Crystal, Symmetry, Case, Method, Remark, Result
orthorhombic Zn3PbSSe3, Pmm2, +1.5% uniaxial deformation along [010], PBEsol, -, volume 24.7 Å³ per atom
monoclinic InAu2LaO4, C2/m, -, optPBE-vdW, doubtful, hole conductivity effective mass (directional harmonic mean) 2.976 m_0